Simulation summary

Task: estimate the r2SCAN ΔSCF on r2SCAN+rVV10 geometries result for an F atom (in F5Mo; bonded to Mo, and to Cu of the surface; F-Mo 2.04 Å, F-surface Cu 2.09 Å; one of 2 alike) of the adsorbed product of the step MoF6 → MoF5* + F* on uncovered (111) face of copper (coverage 1.14 per nm²) (remark: not checked against measurements; may be in another magnetic state; the product may have lower forms).
Answer: F 1s BE shift (after adding the work function of the surface without adsorbates, reference: F attached to Mo in MoF6 vapor) -5.58 eV, F 1s BE shift, initial-state part (adsorbate-free surface WF added, reference: F bonded to Mo in gas-phase MoF6) -1.92 eV and F 1s BE shift due to final-state effects, referenced to F bound to Mo in MoF6 vapor (WF of the adsorbate-free surface added to the BE) -3.66 eV

Task: estimate the r2SCAN+rVV10 result for the reaction O-H* + WF6 → O-WF5* + HF (first ligand exchange) on hydroxylated m-HfO2(-111) (2.3 terminal OH, 2.3 bridging OH and 2.3 H2O nm⁻²) (1.31 nm² cell) (remark: not checked against measurements; other bonds change too).
Answer: overall reaction energy ΔE (isolated reactants → isolated products) -1.36 eV

Q: What does r2SCAN+rVV10 give for Bi on Se's site in monoclinic As2Se3 (P21/c) (on the 4e site with 2 As neighbours at a mean 2.45 Å)?
A: The Bi site-projected magnetic moment inside the PAW augmentation sphere, defect charge 0 is 0.41 Bohr magnetons.

Task: estimate the r2SCAN-D4//ωB97X-D3(BJ) result for the gas-phase reaction Ru(C2H5)Cp(CO)2 + Si(CH3)(OSiH3)3 → Ru(C2H5)(CH3)(CO)2 + Si(OSiH3)3(cyclo[CHCHCHCHCH]) (second reactant: a molecular model of a methyl; surface modeled: a low-k organosilicate) (remark: not checked against measurements; another of the model's groups binds in the highest saddle, which may lie too low; part of the path wasn't followed, so the barrier may be higher).
Answer: activation enthalpy at 298 K relative to the separated reactants on the singlet surface 252.0 kJ/mol

Task: estimate the PBEsol on r2SCAN+rVV10 geometries result for a short-circuited W(110)/Hf0.5Zr0.5O2(001)/W(110) capacitor with a polar Pca2_1 film (8 cation planes thick, ordered alloy, bcc W strained to fit the film, abrupt single-domain model, polarization counted from cubic fluorite, with Sr in place of all the outermost cations and 1 O removed for each outermost cation at its top interface) (remark: not checked against measurements; an energy is sensitive to the k-mesh).
Answer: energy per unit area for upward polarization relative to downward 0.00 J m-2

Task: estimate the HSE result for the F-N pair (F_O–N_O) in rhombohedral lanthanum aluminate (No. 167) (in its lowest form at each charge) (remark: rough, as the host's stress is far from linear; the supercell may bias an open shell's anisotropy; its two charges lie on unlike sites or axes; not checked against measurements).
Answer: defect level E(+1/0) − Ev, hydrostatic strain with ΔV/V₀ = -1.5% 1.871 eV, defect level E(+1/0) − Ev, hydrostatic strain with ΔV/V₀ = +1.5% 1.883 eV, ε(+1/0) − E_VBM at +2% biaxial (001) strain 1.842 eV, defect level E(+1/0) − Ev in the most stable orientation, uniaxially stressed along [100] to -1% strain 1.767 eV and defect level E(+1/0) − Ev in the most stable orientation, uniaxially stressed along [100] to +1% strain 1.860 eV

Q: What does r2SCAN+rVV10 give for Br_S-doped HfS2 (P-3m1) at 5.56% site fraction, 1.7×10²¹ Br/cm³ (bulk layered crystal, periodic array of neutral dopants, at the undoped r2SCAN+rVV10 lattice) (remark: not checked against measurements)?
A: The ⟨Δa/a⟩ expected on full cell relaxation is 0.315 %, the stress-free strain along c is 1.146 %, the lattice strain perpendicular to the c axis upon cell relaxation is -0.101 %, the linear lattice strain per unit dopant concentration is 1.90 Å³ and the calculated band gap change due to dopant-induced lattice strain alone is 0.045 eV.

Q: What does ωB97M-V/C-PCM//B3LYP-D4 give for F⁻-induced Si–Ge bond scission in the SiGe model cluster Si(OH)3-Ge(GeH3)3 in water (3 further explicit waters, etchant at 1 mol/L, associative path) (remark: this method missed its lab check)?
A: The ΔGPC relative to isolated reactants (T = 25 °C) is -50.6 kJ/mol.